* NiIrCa2O6 (space group C2/m, #12): r²SCANh calculated widest gap near the Fermi level 1.105 eV, calculated gap between filled and empty levels 1.105 eV, largest spin moment on one atom 1.784 μB
* Mg2Cd2Se3Te (space group Cm): evGW0@r²SCAN calculated widest gap near the Fermi level 2.267 eV, calculated gap between filled and empty levels 2.267 eV